* CuSSc3 (Cmcm): DFT (r2SCAN) ħω_p 2.52 eV, √⟨v_F²⟩ 2.92 ×10⁵ m/s, λ × ρ0 23.8 ×10⁻¹⁶ Ω m², ωp,min 1.97 eV, max. plasma freq. 3.25 eV, ρ × λ (best axis) 14.8 ×10⁻¹⁶ Ω m²
* Ba2Mg12Al7 (P-3): DFT (r2SCAN) ħω_p 3.27 eV, √⟨v_F²⟩ 4.62 ×10⁵ m/s, λ × ρ0 23.0 ×10⁻¹⁶ Ω m², ωp,min 2.82 eV, max. plasma freq. 4.02 eV, ρ × λ (best axis) 16.0 ×10⁻¹⁶ Ω m²
* Mg3P2Pd4Pt3 (Cmmm): DFT (r2SCAN) ħω_p 4.19 eV, √⟨v_F²⟩ 6.41 ×10⁵ m/s, λ × ρ0 18.9 ×10⁻¹⁶ Ω m², ωp,min 3.93 eV, max. plasma freq. 4.37 eV, ρ × λ (best axis) 18.0 ×10⁻¹⁶ Ω m²
* AgFe4Ta (F-43m): DFT (r2SCAN) ħω_p 3.62 eV, √⟨v_F²⟩ 2.30 ×10⁵ m/s, λ × ρ0 11.3 ×10⁻¹⁶ Ω m², spin polarization of the current 35 %